Computed values

Compound & Symmetry & System & Method & Remark & Substitution energy [eV] \\
\hline
MoInF6 & R-3, no. 148 & tungsten incorporated on the molybdenum sublattice, 1 in 4 & HSE06 & - & 1.7 \\
GaAl5As3Sb3 & Pmm2, no. 25 & silicon incorporated on the antimony sublattice (site 1 of 3), 1 in 6 & LDA & doubtful: it includes the strain energy of another functional's geometry & 1.0 \\
Pb3SSe2 & P-1, no. 2 & phosphorus incorporated on the selenium sublattice (site 1 of 2), 1 in 8 & SevenNet-0 (machine-learned potential) & - & 1.4 \\
PtPdTe2Se2 & Pc & I substituting for Te (next to 1 Pd, 2 Pt and 1 Se), 1 in 8 & r²SCAN & doubtful: it includes the strain energy of another functional's geometry & 0.6 \\